Computed values

[r²SCAN] Fe₃Rh₂Pd (space group P4/mmm, #123): elastic shear modulus = 65.1 GPa, Young modulus = 176 GPa, Poisson's ratio σ = 0.35, density = 9.75 g/cm³, inverse volume compressibility = 195 GPa, A^U = 1.5
[r²SCAN] Mg₂PdPt (space group I4/mmm, #139): elastic shear modulus = 49.2 GPa, Young modulus = 130 GPa, Poisson's ratio σ = 0.32, density = 9.35 g/cm³, inverse volume compressibility = 120 GPa, A^U = 2.0
[r²SCAN] Ba₂GaGe (space group Amm2, #38): elastic shear modulus = 18.7 GPa, Young modulus = 46.0 GPa, Poisson's ratio σ = 0.23, density = 5.05 g/cm³, inverse volume compressibility = 27.9 GPa, A^U = 0.67
[r²SCAN] MgRh₃Zn₂ (space group P4/mmm, #123): elastic shear modulus = 77.2 GPa, Young modulus = 200 GPa, Poisson's ratio σ = 0.30, density = 9.31 g/cm³, inverse volume compressibility = 166 GPa, A^U = 0.50
[r²SCAN] MnCoGe (space group P6̄2m, #189): elastic shear modulus = 80.5 GPa, Young modulus = 203 GPa, Poisson's ratio σ = 0.26, density = 8.15 g/cm³, inverse volume compressibility = 134 GPa, A^U = 0.25
[r²SCAN] Ag2BiScSe4 (space group P2/m): elastic shear modulus = 19.3 GPa, Young modulus = 52.5 GPa, Poisson's ratio σ = 0.36, density = 6.93 g/cm³, inverse volume compressibility = 62.8 GPa, A^U = 1.3
[r²SCAN+U] Co₁₀Ge₃O₁₆ (space group R3̄m, #166): elastic shear modulus = 78.6 GPa, Young modulus = 206 GPa, Poisson's ratio σ = 0.31, density = 5.94 g/cm³, inverse volume compressibility = 182 GPa, A^U = 0.04
[r²SCAN] Nb₂MoGe₆ (space group C222, #21): elastic shear modulus = 120 GPa, Young modulus = 288 GPa, Poisson's ratio σ = 0.20, density = 8.38 g/cm³, inverse volume compressibility = 159 GPa, A^U = 0.07
[r²SCAN+rVV10] La₃RuTe (space group Pnma, #62): elastic shear modulus = 21.3 GPa, Young modulus = 54.8 GPa, Poisson's ratio σ = 0.28, density = 7.11 g/cm³, inverse volume compressibility = 41.9 GPa, A^U = 0.64
[r²SCAN] K₃PdF₆ (space group P2₁/c, #14): elastic shear modulus = 12.4 GPa, Young modulus = 33.6 GPa, Poisson's ratio σ = 0.35, density = 3.28 g/cm³, inverse volume compressibility = 37.9 GPa, A^U = 0.71
[r²SCAN] Cu3PSe4 (space group Pmn21): elastic shear modulus = 31.4 GPa, Young modulus = 82.2 GPa, Poisson's ratio σ = 0.31, density = 5.47 g/cm³, inverse volume compressibility = 71.5 GPa, A^U = 0.27
[r²SCAN+rVV10] C₆H₁₀O (space group P2₁2₁2₁, #19): elastic shear modulus = 6.2 GPa, Young modulus = 15.6 GPa, Poisson's ratio σ = 0.27, density = 1.23 g/cm³, inverse volume compressibility = 11.2 GPa, A^U = 0.76
[r²SCAN] YScMg₂Au₄ (space group R3̄m, #166): elastic shear modulus = 32.0 GPa, Young modulus = 86.5 GPa, Poisson's ratio σ = 0.35, density = 10.3 g/cm³, inverse volume compressibility = 95.8 GPa, A^U = 0.48
[r²SCAN] Nb₂VPd (space group P4/mmm, #123): elastic shear modulus = 28.7 GPa, Young modulus = 81.9 GPa, Poisson's ratio σ = 0.43, density = 8.85 g/cm³, inverse volume compressibility = 189 GPa, A^U = 0.32
[r²SCAN] Ga2Al2As2O9 (space group Pbam): elastic shear modulus = 70.8 GPa, Young modulus = 176 GPa, Poisson's ratio σ = 0.25, density = 4.64 g/cm³, inverse volume compressibility = 114 GPa, A^U = 0.54
[r²SCAN] Ca₆Ag₂In (space group Immm, #71): elastic shear modulus = 15.8 GPa, Young modulus = 39.9 GPa, Poisson's ratio σ = 0.26, density = 3.35 g/cm³, inverse volume compressibility = 27.9 GPa, A^U = 0.21
[r²SCAN] TaCoAu (space group Cmcm, #63): elastic shear modulus = 73.8 GPa, Young modulus = 196 GPa, Poisson's ratio σ = 0.33, density = 15.9 g/cm³, inverse volume compressibility = 193 GPa, A^U = 0.22
[r²SCAN] MgB₇ (space group Imma, #74): elastic shear modulus = 195 GPa, Young modulus = 436 GPa, Poisson's ratio σ = 0.12, density = 2.64 g/cm³, inverse volume compressibility = 189 GPa, A^U = 0.15 [lab value: density 2.59 g/cm³ (MgAlB14 type, powder)]
[r²SCAN+rVV10] C₅H₇ClN₂NiO₄ (space group Pna2₁, #33): elastic shear modulus = 13.7 GPa, Young modulus = 35.1 GPa, Poisson's ratio σ = 0.29, density = 2.00 g/cm³, inverse volume compressibility = 21.7 GPa, A^U = 4.0
[r²SCAN] MnPd₄Au₄ (space group I4/mmm, #139): elastic shear modulus = 45.3 GPa, Young modulus = 124 GPa, Poisson's ratio σ = 0.37, density = 14.6 g/cm³, inverse volume compressibility = 162 GPa, A^U = 0.83
[r²SCAN] SrMgAl (space group C2/m): elastic shear modulus = 18.2 GPa, Young modulus = 46.0 GPa, Poisson's ratio σ = 0.26, density = 2.65 g/cm³, inverse volume compressibility = 30.1 GPa, A^U = 2.4
[r²SCAN+U] BaMoAsO₆ (space group P312, #149): elastic shear modulus = 41.6 GPa, Young modulus = 110 GPa, Poisson's ratio σ = 0.32, density = 5.13 g/cm³, inverse volume compressibility = 91.2 GPa, A^U = 2.0
[r²SCAN+rVV10] Nb₃TeBr₄Cl₃ (space group P3m1, #156): elastic shear modulus = 14.8 GPa, Young modulus = 37.1 GPa, Poisson's ratio σ = 0.25, density = 4.80 g/cm³, inverse volume compressibility = 19.4 GPa, A^U = 6.8
[r²SCAN] Ni₇Pd (space group P6̄m2, #187): elastic shear modulus = 80.4 GPa, Young modulus = 213 GPa, Poisson's ratio σ = 0.33, density = 9.59 g/cm³, inverse volume compressibility = 205 GPa, A^U = 0.85